compound; functional; lattice thermal conductivity along a at 600 K by the Boltzmann equation in HSE06 [W/(m K)]; lattice thermal conductivity along b at 600 K by the Boltzmann equation in HSE06 [W/(m K)]; lattice thermal conductivity along c at 600 K by the Boltzmann equation in HSE06 [W/(m K)]; free path beyond which half of the heat is carried at 600 K by the Boltzmann equation in HSE06 [nm]; mean lattice thermal conductivity with one isotope of each element at 600 K by the Boltzmann equation in HSE06 [W/(m K)]; share of the heat-carrying phonons' scattering that is by four-phonon collisions at 600 K by the Boltzmann equation in HSE06 [%]
columbite-type CaNb₂O₆; HSE06; 1.88; 1.77; 3.22; 7.5; 2.31; 12.7